DFT results

ωB97M-V without VV10//ωB97X-D3(BJ) predicts that gaseous InMe2(CF3) (name: dimethyl(trifluoromethyl)indium) (remark: not checked against measurements) has a static isotropic electronic polarizability α_iso of 11.5 Å³.

ωB97X-V predicts that gaseous Mo(NHSi(NH2)3)Cl4 has a dipole moment of 8.55 D.